Calculated properties

Formula	Case	Functional	Remark	Result
bare Ru(0001) slab	reaction 2 PC8H18O3* → P2C16H34O5* + H2O* at a full inhibitor layer of octylphosphonic acid (bound by OctPO3H2 → PC8H18O3* + ½ H2; 5.7 per nm²), 1.57 nm² periodic slab model	transition-state theory on r2SCAN+rVV10	this method missed its lab check on layers' densities and losses; the reference surface relaxed to a lower form; with estimated vibrations	Arrhenius E_a,fwd at 250 °C 2.00 eV; decadic logarithm of the prefactor k_0 (in s⁻¹) for the forward step at 250 °C 13.7; decadic logarithm of the rate constant for the forward step in s⁻¹ at 250 °C -5.6; log₁₀ of the forward reaction rate per surface site (s⁻¹) at 250 °C, back reaction ignored -5.6
bare Mo(110) slab	reaction C6H13S* → C6H13* + S* at a full inhibitor layer of hexanethiol (bound by HexSH → C6H13S* + ½ H2; 5.9 per nm²), 1.54 nm² periodic slab model	transition-state theory on optB88-vdW//r2SCAN+rVV10	r2SCAN+rVV10 missed its lab check on layers' densities and losses; with estimated vibrations	Arrhenius E_a,fwd at 250 °C 0.71 eV; decadic logarithm of the rate constant for the forward step in s⁻¹ at 250 °C 6.6; log₁₀ of the forward reaction rate per surface site (s⁻¹) at 250 °C, back reaction ignored 6.6
bare Cu(111)	reaction C8H20NSi* → CH2* + C7H18NSi* at a full inhibitor layer of butyl(dimethylamino)dimethylsilane (bound by SiMe2(nBu)(NMe2) → SiC8H20N* + ½ H2; 1.3 per nm²), 1.48 nm² cell	transition-state theory on rev-vdW-DF2//r2SCAN+rVV10	r2SCAN+rVV10 missed its lab check on layers' densities and losses; an unconfirmed saddle; other bonds change too; the saddle may be that of another motion; with estimated vibrations	Arrhenius E_a,fwd at 250 °C 1.60 eV; decadic logarithm of the rate constant for the forward step in s⁻¹ at 250 °C -1.9; log₁₀ of the forward reaction rate per surface site (s⁻¹) at 250 °C, back reaction ignored -1.9
bare W(110)	reaction C3H9Si* → CH3* + C2H6Si* at a full inhibitor layer of chlorotrimethylsilane (bound by SiMe3Cl → SiC3H9* + Cl*; 2.0 per nm²), 1.48 nm² cell	transition-state theory on optB88-vdW//r2SCAN+rVV10	r2SCAN+rVV10 missed its lab check on layers' densities and losses; with estimated vibrations	Arrhenius E_a,fwd at 250 °C 0.69 eV; decadic logarithm of the rate constant for the forward step in s⁻¹ at 250 °C 6.5; log₁₀ of the forward reaction rate per surface site (s⁻¹) at 250 °C, back reaction ignored 6.5
aminated (001) surface of monoclinic HfO2 with bridging NH2 and OH densities of 3.8 and 3.8 nm⁻², respectively	reaction C6H6N* + H* → aniline at a full inhibitor layer of aniline (bound by aniline + NH2* → C6H6N* + NH3; 3.8 per nm²), 1.06 nm² periodic slab model	transition-state theory on HSE06-D3(BJ)//r2SCAN+rVV10	r2SCAN+rVV10 missed its lab check on layers' densities and losses; the slab has a lower form	Arrhenius E_a,fwd at 250 °C 0.79 eV; decadic logarithm of the rate constant for the forward step in s⁻¹ at 250 °C 5.8; log10 of the reverse rate constant in s⁻¹ at 250 °C 6.7; Arrhenius activation energy of the gaseous product's desorption step, 250 °C 1.67 eV; log10(k_des/s⁻¹) of the gaseous product at 250 °C 1.9
a-Si3N4 with 4.3 NH2/nm² and 4.3 NH/nm²	reaction C9H22NO3Si* → C9H20O3Si + NH2* at a full inhibitor layer of (3-aminopropyl)triethoxysilane (bound by APTES → SiC9H22NO3* + H*; 1.7 per nm²), 1.16 nm² periodic slab model	transition-state theory on optB88-vdW//r2SCAN+rVV10	r2SCAN+rVV10 missed its lab check on layers' densities and losses; its edge-sharing tetrahedra may be unusually reactive; one patch of a glass that a learned potential made; the slab has a lower form	Arrhenius E_a,fwd at 250 °C 2.68 eV; decadic logarithm of the rate constant for the forward step in s⁻¹ at 250 °C -13.3; log10 of the reverse rate constant in s⁻¹ at 250 °C -10.9; Arrhenius activation energy of the gaseous product's desorption step, 250 °C 1.44 eV; log10(k_des/s⁻¹) of the gaseous product at 250 °C 5.8
pristine C54-TiSi2(001)	reaction C4H9S* → C4H8 + SH* at a full inhibitor layer of butanethiol (bound by BuSH → C4H9S* + H*; 5.1 per nm²), 1.57 nm² periodic slab model	transition-state theory on optB88-vdW//r2SCAN+rVV10	r2SCAN+rVV10 missed its lab check on layers' densities and losses; the slab has a lower form; with estimated vibrations	Arrhenius E_a,fwd at 250 °C 1.53 eV; decadic logarithm of the rate constant for the forward step in s⁻¹ at 250 °C -1.1; log10 of the reverse rate constant in s⁻¹ at 250 °C 7.3; Arrhenius activation energy of the gaseous product's desorption step, 250 °C 0.63 eV; log10(k_des/s⁻¹) of the gaseous product at 250 °C 10.9
OH-terminated disordered RuO2 layer on Ru(0001) at 3.8 OH/nm², modelling native ruthenium oxide	reaction C3H9OSi* + H* → C3H10OSi at a full inhibitor layer of (dimethylamino)trimethylsilane (bound by SiMe3(NMe2) + H* → SiC3H9* + C2H7N; 2.5 per nm²), 1.57 nm² periodic slab model	transition-state theory on r2SCAN+rVV10	this method missed its lab check on layers' densities and losses; its electronic state is in doubt; one patch of a glass that a learned potential made	Arrhenius E_a,fwd at 250 °C 0.62 eV; decadic logarithm of the prefactor k_0 (in s⁻¹) for the forward step at 250 °C 13.3; decadic logarithm of the rate constant for the forward step in s⁻¹ at 250 °C 7.3; log10 of the reverse rate constant in s⁻¹ at 250 °C 9.9; Arrhenius activation energy of the gaseous product's desorption step, 250 °C 1.63 eV; log10 of the frequency factor for desorption of the gaseous product in s⁻¹ at 250 °C 18.8